DFT results

compound & symmetry & case & method & remark & lowest zone-centre optic mode frequency (negative when imaginary) [cm-1] \\
\hline
C16H4Br4N4 & P-1 & - & PET-OMAD-S+D3(BJ) (machine-learned potential) & doubtful: it relaxed to a cell whose proportions differ from the given one's by over 8% & 46.98 \\
Sc4Pd3 & R-3m & - & HSE06 & - & 84.68 \\
RuV2 & P-3m1 & - & MACE-MPA-0 (machine-learned potential) & - & 173.5 \\
Ni2CoAl4 & R-3m & - & PBEsol & - & 119.5 \\
Pd2RhIr5Zr8 & Cm & - & PET-OMat-S (machine-learned potential) & - & 69.10 \\
CuPt4Ti & F-43m & - & PBEsol & - & -77.14 \\
NaO2I & C2/c & - & PBEsol & - & 54.21 \\
MnC18N5H16O4 & P-1 & +3% uniaxial strain along [001] & rVV10 & - & 34.66 \\
Mg5Be2Se3Te4 & R3m & - & PET-OMat-S+D3(BJ) (machine-learned potential) & - & 15.69 \\
rorisite (CaFCl) & P4/nmm & +2.4% (001) biaxial strain, out-of-plane dimension fixed & PET-OMAD-S (machine-learned potential) & - & 113.3 \\
GaB2P2Sb & P3m1 & - & PET-OMAD-S (machine-learned potential) & - & 82.63 \\
TaZr4W5 & P4/mmm & - & HSE06 & - & 32.47 \\
Ni5Cu3 & Cmmm & - & PBEsol & - & 138.6 \\
TiIn2N3 & Cmmm & - & MACE-MPA-0 (machine-learned potential) & - & -105.8 \\
Ag5ZrMg4 & P4/mmm & - & PBEsol & - & 51.42 \\
SrReTeO6 & P312 & - & HSE06 & doubtful: the run may have ended in a false, metastable or unconverged electronic or spin state & -1125 \\
PbPtZr & F-43m & - & vdW-DF3-opt2 & - & 140.6 \\
ordered Mg0.25Zn0.75Ni & P4/mmm & - & MACE-MPA-0 (machine-learned potential) & - & 112.0 \\
ordered Cs0.75Rb0.25Cl & Im-3m & - & rev-vdW-DF2 & - & 32.83 \\
Al2Rb2As2O & C2/m & - & MACE-MPA-0 (machine-learned potential) & - & 56.35 \\
HgZn5S4Se2 & P3m1 & - & SevenNet-0 (machine-learned potential) & - & 26.19 \\
MoZr2SiC4 & P3m1 & - & MACE-MPA-0 (machine-learned potential) & - & 61.95 \\
NbZrAl4O10 & Amm2 & - & SevenNet-l3i5 (machine-learned potential) & - & -96.32 \\
Y2Fe3RuGe4 & C222 & - & MACE-MPA-0 (machine-learned potential) & - & 38.93 \\